Calculated properties

amorphous Al<sub>2</sub>O<sub>3</sub> film surface with an areal OH density of 7.2/nm², reaction O-H* + WCl5 → O-WCl4* + HCl at a full inhibitor layer of bis(dimethylamino)dimethylsilane (bound by SiMe2(NMe2)2 + H* → SiC4H12N* + C2H7N; 1.8 per nm²), less one molecule per cell,, 1.11 nm² supercell; r²SCAN+rVV10 (remark: one patch of a glass that a learned potential made; the slab has a lower form); transition-state Bader charge of the reacting O atom: -1.25 e; transition-state Bader charge of the reacting H atom: 0.51 e; transition-state Bader charge of the reacting W atom: 2.41 e; transition-state Bader charge of the reacting Cl atom: -0.50 e
single Zr atom on freestanding pristine monolayer MoSe<sub>2</sub> in the 1H phase, at the transition state for crossing the sheet; r²SCAN+rVV10; absolute out-of-plane displacement from the sheet mid-plane: 1.11 angstrom; Bader charge on the Zr atom: 1.63 e; m<sub>Hirshfeld</sub>(Zr): 0.00 μ_B; N↑ − N↓: 0 μ_B; distance of closest approach between Zr and Se atoms: 2.45 angstrom; distance of closest approach between Zr and Mo atoms: 2.64 angstrom
gaseous Mo(vinyl)F5, name: pentafluoro(vinyl)molybdenum; ωB97X-D3(BJ); maximum F–Mo–F valence angle: 139 degrees
Σ7 (21-30)[0001] symmetric tilt grain boundary in hcp Zr; r²SCAN + Landauer transport (remark: this method missed its lab check; a lower structure may exist; may depend on the cell's size); Sharvin-corrected specific resistance: 2.43 fΩ m²; R̄: 54.1 %; Landauer conductance divided by cross-sectional area: 0.2229 ×10¹⁵ S/m²